First-principles data

K<sub>2</sub>NaIrH<sub>6</sub> (potassium sodium iridium hydride) (Fm-3m), substitutional cadmium impurity at the iridium site, 1 in every 4 substituted
functional: DFT (r2SCAN)
substitution energy: 4.54 eV

LuAgTe2 (P-3m1), As substituting for Te, 1 in 18
functional: hybrid DFT (HSE06)
substitution energy: 1.41 eV

Pt5InBi (P4/mmm), Sb substituting for Bi, 1 in 4
functional: DFT (r2SCAN)
substitution energy: -0.90 eV

CrNiF<sub>6</sub> (chromium nickel fluoride) (R-3), substitutional chlorine impurity at the fluorine site, 1 in every 24 substituted
functional: r2SCAN+rVV10
substitution energy: 2.63 eV

Sr3MnN3 (Cmcm), Cd substituting for Mn, 1 in 4
functional: AM05
remark: doubtful: it includes the strain energy of another functional's geometry
substitution energy: 1.99 eV

CuAlTe2 (I-42d), Ir substituting for Cu, 1 in 8
functional: DFT (PBEsol)
remark: doubtful
substitution energy: 2.13 eV

UReB<sub>3</sub> (uranium rhenium boride) (P6<sub>3</sub>/mmc), substitutional strontium impurity at the uranium site, 1 in every 6 substituted
functional: r2SCAN+SOC
remark: doubtful: it includes the strain energy of another functional's geometry
substitution energy: 3.65 eV

Ti12NiAl3 (P4/mmm), Cd substituting for Al (site 2 of 2), 1 in 6
functional: hybrid DFT (HSE06)
substitution energy: 1.32 eV

Mg-La-Ag compound MgLaAg (P31m), substitutional platinum impurity at the silver site (next to 3 La and 6 Mg), 1 in every 9 substituted
functional: SG4
substitution energy: -1.51 eV

Zn<sub>3</sub>Ga<sub>2</sub>Se<sub>6</sub> (zinc gallium selenide) (R3), substitutional arsenic impurity at the selenium site (site 1 of 4), 1 in every 18 substituted
functional: DFT (r2SCAN)
substitution energy: 1.92 eV

CuTi2Te4 (I41/amd), Sn substituting for Ti, 1 in 8
functional: DFT (r2SCAN)
substitution energy: 1.71 eV

Ga<sub>2</sub>AlAs<sub>3</sub> (gallium aluminum arsenide) (I-4m2), substitutional silicon impurity at the gallium site, 1-in-10 doping, with -1.2% equibiaxial strain parallel to (001)
functional: DFT (LDA)
remark: doubtful: it includes the strain energy of another functional's geometry
substitution energy: 1.42 eV

Ir3Co (P-6m2), Pd substituting for Ir (next to 12 Ir), 1 in 27
functional: DFT (r2SCAN)
substitution energy: 0.24 eV

Zr-Ga-Bi compound Zr<sub>6</sub>GaBi (Pm-3), substitutional scandium impurity at the zirconium site, 1 in every 24 substituted
functional: hybrid DFT (HSE06)
substitution energy: -0.13 eV

Hf2CrSi2 (P4/mbm), Cu substituting for Cr, 1 in 6
functional: N12
substitution energy: 0.16 eV

diiron silicide (Fe<sub>2</sub>Si) (P-3m1), substitutional aluminum impurity at the iron site (next to 3 Fe and 5 Si), 1 in every 24 substituted
functional: DFT (r2SCAN)
remark: doubtful: it includes the strain energy of another functional's geometry
substitution energy: 0.80 eV